DFT results

With N12, we obtain for Ti2TaNb5 (P42/mmc) a DOS near EF (about ±0.4 eV) of 1.599 states/eV per atom.

With r2SCAN, we obtain for Ta7Cu6 (R-3m) (biaxial ε∥ = +1.5%, (0001) plane) a DOS near EF (about ±0.4 eV) of 0.729 states/eV per atom, an energy difference ΔE with respect to the unstrained lattice of 7.116 meV/atom and a mean in-plane normal stress in the tension-positive convention of 5.256 GPa.

Calculations on C4N5S3 (P-1) (at 4.5 GPa) with r²SCAN+rVV10 yield a DOS near EF (about ±0.4 eV) of 0.141 states/eV per atom.

Calculations on CoAg2Al2 (R3m) (treated as non-magnetic) with r2SCAN yield a DOS near EF (about ±0.4 eV) of 0.600 states/eV per atom.

Calculations on Ru6In5Sn (Cmmm) (biaxial ε∥ = -1%, (001) plane) with r2SCAN yield a DOS near EF (about ±0.4 eV) of 0.908 states/eV per atom, an energy difference ΔE with respect to the unstrained lattice of 2.804 meV/atom and a mean in-plane normal stress in the tension-positive convention of -2.673 GPa.

Calculations on Ti3N2O (C2/m) with r²SCAN+D3(BJ)-ATM yield a DOS near EF (about ±0.4 eV) of 0.427 states/eV per atom.

Calculations on AlSe2 (Pa-3) with r²SCAN+rVV10 yield a DOS near EF (about ±0.4 eV) of 0.591 states/eV per atom.

With MS2, we obtain for Ni3P (I-4) (-2.4% [001] uniaxial strain) a DOS near EF (about ±0.4 eV) of 0.636 states/eV per atom.